First-principles data

[rigid-ion Morse (force field)] Mg3NiO4 (Pm-3m) (remark: not the ground state): mixing energy relative to MgO and NiO in the Fm-3m structure = 1.286 meV atom⁻¹
[rigid-ion Morse (force field)] magnesium nickel oxide (MgNiO2) (No. 123): mixing energy relative to MgO and NiO in the Fm-3m structure = 1.704 meV atom⁻¹